compound & space group & method & result & expt. \\
\hline
Ca3GaN3 & P63/m & DFT (r2SCAN) & density 3.44 g/cc; energy relative to competing phases -8 meV/atom; cohesive energy 4.32 eV atom⁻¹ & - \\
Ba16Zr7MoO32 & P4/mmm & r2SCAN0 & density 6.16 g/cc; energy relative to competing phases -3 meV/atom & - \\
Sc2In & P63/mmc & DFT (r2SCAN) & density 4.92 g/cc; energy relative to competing phases -31 meV/atom; cohesive energy 3.96 eV atom⁻¹; Fermi-level density of states 0.88 per eV per atom & - \\
BeCN2 & I-4m2 & DFT (r2SCAN) & density 2.15 g/cc; energy relative to competing phases 57 meV/atom; cohesive energy 5.78 eV atom⁻¹ & - \\
CrB-type TiB & - & DFT (r2SCAN) & density 4.60 g/cc; energy relative to competing phases -14 meV/atom; cohesive energy 6.33 eV atom⁻¹; Fermi-level density of states 0.46 per eV per atom & TiB (Pnma): density 4.57 g/cm³, cohesive energy 279 kcal/mol, or 6.05 eV per atom (298 K) \\
Ag2ZnSnTe3S & Cm & r2SCAN+rVV10 & density 5.82 g/cc; energy relative to competing phases 100 meV/atom; cohesive energy 3.02 eV atom⁻¹ & - \\
HfTi2N2 & C2/m & DFT (r2SCAN) & density 8.20 g/cc; energy relative to competing phases 95 meV/atom; cohesive energy 6.64 eV atom⁻¹; Fermi-level density of states 0.43 per eV per atom & - \\
Cu2CoB2O6 & P21/c & r2SCAN+U & density 4.59 g/cc; energy relative to competing phases 47 meV/atom & - \\
MgCd4Te5 & R3m & r2SCAN+rVV10 & density 5.37 g/cc; energy relative to competing phases 1 meV/atom; cohesive energy 2.58 eV atom⁻¹ & - \\
AgCuHgGeTe4 & I-4 & r2SCAN+rVV10 & density 6.64 g/cc; energy relative to competing phases 8 meV/atom; cohesive energy 2.87 eV atom⁻¹ & - \\
TiFe14Ga & Cmmm & DFT (r2SCAN) & density 7.76 g/cc; energy relative to competing phases 11 meV/atom; cohesive energy 4.62 eV atom⁻¹; Fermi-level density of states 0.55 per eV per atom & - \\
In2Te & P-3m1 & DFT (r2SCAN) & density 6.35 g/cc; cohesive energy 2.64 eV atom⁻¹; Fermi-level density of states 0.29 per eV per atom & In2Te (phase not stated): density 6.47 g/cm³ \\